Calculated properties

At the r²SCAN+rVV10//rev-vdW-DF2 level, NH3 adsorbed on Ru(0001) precovered with 1.3 dmpd per nm² (1.59 nm² cell, dmpd: 2,4-dimethylpentadienyl) (remark: the same calculation in rev-vdW-DF2 missed its lab check on clean surfaces; the clean surface's cell may differ in width) shows an E_ads − E_ads(clean surface), positive if weaker of 0.33 eV.
At the RPBE//rev-vdW-DF2 level, MoO2Cl2 on Mo(110) with 3.6 preadsorbed CH3 per nm² (in-plane cell area 1.12 nm²) (remark: the same calculation in rev-vdW-DF2 missed its lab check on clean surfaces; it may split as it lands) shows an E_ads − E_ads(clean surface), positive if weaker of 0.43 eV.